First-principles data

We ran HSE06 on Mg on Ga's site with added H near the interface of pseudomorphic Al0.25Ga0.75N on GaN(0001) (4.0 Å into the Al0.25Ga0.75N from interface 1, the Ga face, (0001), of GaN against Al0.25Ga0.75N) (remark: one site in one model) and found that its spin-only total magnetic moment of the supercell, charge state 0 is 0.00 μB.
We ran HSE06 on interstitial H near the interface of monoclinic ZrO2(001) on amorphous SiO2 (0.1 Å into the amorphous SiO2 from interface 1, bonded to 1 O at charge +1, bonded to 1 Si + 1 Zr at charge -1) (remark: one site in one model; the H stays a proton, with its electrons on the stack's own atoms; a charge may be bound only by the small cell) and found that its spin-only total magnetic moment of the supercell, charge state 0 is 1 μB, its nearest-neighbor distance of the H atom, to O, charge state 0 is 0.975 Å, its Q(H) from IAO analysis, charge state 0 is 0.37 e and its max. Hirshfeld spin per atom (Zr, q = 0) is 0.36 μB.